Simulation summary

r2SCAN meta-GGA run on TlHgYMg (#216), V(Mg)⁰, 32-atom cell finished: average outward movement of the atoms coordinating the defect site = -0.108 angstrom, displacement d_max of the most displaced host atom = 0.124 angstrom
r2SCAN meta-GGA run on InTi4SiC2 (#187), (11-20) slab, 4.6 Å film finished: γ_surf = 2.35 J/m2
DFT (PBEsol) run on WNbTa2C2 (#156) finished: D(E) averaged from about 0.4 eV below to about 0.4 eV above E_F = 0.336 states/eV per atom
r2SCAN meta-GGA run on InAl2PSb2 (P3m1), neutral Al-on-P antisite, 54-atom cell finished: average outward movement of the atoms coordinating the defect site = 0.037 angstrom, displacement d_max of the most displaced host atom = 0.138 angstrom
DSH run on Rb2Se2O7 (#15), P(O) (site 1 of 4), 1 in 28 finished: theoretical largest gap near E_F = 5.383 eV, theoretical HOMO-LUMO gap = 5.383 eV, total magnetization of the cell = 1 Bohr magnetons, highest spin moment of any atom = 0.545 Bohr magnetons
r2SCAN+rVV10 run on MnVCa2O7 (#8), v(O)⁰ (site 3 of 5), 33-atom cell, from the pure elements (remark: doubtful: it includes the strain energy of another functional's geometry) finished: energy of formation = 2.34 eV
r2SCAN meta-GGA run on GaNiIrMg (#216) finished: D(E) averaged from about 0.4 eV below to about 0.4 eV above E_F = 0.389 states/eV per atom
r2SCAN+D3(BJ)-ATM run on YSeO3F (P21/m), (010) surface, 14.0 Å film finished: theoretical minimum direct energy gap = 4.534 eV
DFT-LDA run on SnVTiTaS8 (#10) (remark: doubtful: it includes the strain energy of another functional's geometry) finished: mixing enthalpy with respect to P2/m TaV2SnS8 and P2/m TaTi2SnS8 = 11.03 meV per atom
PBEsol+DMFT run on TlSe-type GaInTe2 (#140), Ti(Ga), 1 in 8 finished: largest lasting magnetic moment of any d shell in the paramagnetic regime = 0.369 Bohr magnetons, max. d-shell μ_inst = 1.501 Bohr magnetons
r2SCAN meta-GGA run on CaSO4 (#88), V(S)⁰, 24-atom cell finished: average outward movement of the atoms coordinating the defect site = -0.266 angstrom, displacement d_max of the most displaced host atom = 1.149 angstrom
r2SCAN meta-GGA run on Mn3Hf2Ge (#194) finished: net spin moment = 1.20 μB per atom
HSE06 hybrid DFT run on SnPt2Zr2Si (#160) finished: isotropic shear modulus μ (Hill approximation) = 73.95 GPa, VRH-averaged elastic modulus E = 192.0 GPa, elastic stiffness constant C11 = 262.2 GPa, elastic stiffness constant C12 = 110.3 GPa, elastic stiffness constant C13 = 101.7 GPa, elastic stiffness constant C33 = 273.8 GPa
r2SCAN meta-GGA run on CoCr3Nb2 (#166), Co(Nb)⁰, 24-atom cell finished: D(E) averaged from about 0.4 eV below to about 0.4 eV above E_F = 0.951 states/eV per atom, DOS spin polarization near E_F = -5.72 %, total magnetization of the cell = 12.13 Bohr magnetons, highest spin moment of any atom = 1.856 Bohr magnetons
rMS-RPBEl run on Hf2TlC (P63/mmc), Ag substituting for Tl, 1 in 8 (remark: doubtful: it includes the strain energy of another functional's geometry) finished: ΔE_sub = 0.91 eV
r2SCAN meta-GGA run on NiCoY2B2N2 (#115), Mn(Co), 1 in 4 finished: cell length a = 3.470 angstrom, cell parameter along the c axis = 7.499 angstrom, average distance from the impurity site to the 4 nearest atoms = 2.058 angstrom, ΔV/V (per-atom volumes) = 0.384 %